## CoCl2(TMEDA)/Si3H8 thermal ALD process for CoSi2 on CoSi2(110) with mixed Co/Si termination, doses: 10 Pa for 2 s then 100 Pa for 10 s, with 5 s purges, tmeda: tetramethylethylenediamine
a mean-field microkinetic model on RPBE//rev-vdW-DF2 (worse than guessing on published processes) results
remark: this model missed its lab check; growth from the precursor alone may be false; the model has no sink for the precursor's carbon, so any that stays limits growth; some by-products' volatility is assumed; saturation is unsure, as dense layers rebuild the surface; no growth of CoSi2; that may be false, as this functional puts deposition too far uphill
net growth per cycle of cobalt at a deposition temperature of 200 °C: 0.00 atoms/nm²
net growth per cycle of silicon at a deposition temperature of 200 °C: 0.0054 atoms/nm²
net growth per cycle of cobalt at a deposition temperature of 300 °C: 0.00 atoms/nm²
net growth per cycle of silicon at a deposition temperature of 300 °C: 0.0078 atoms/nm²
net growth per cycle of cobalt at a deposition temperature of 400 °C: 0.00 atoms/nm²
net growth per cycle of silicon at a deposition temperature of 400 °C: 0.0098 atoms/nm²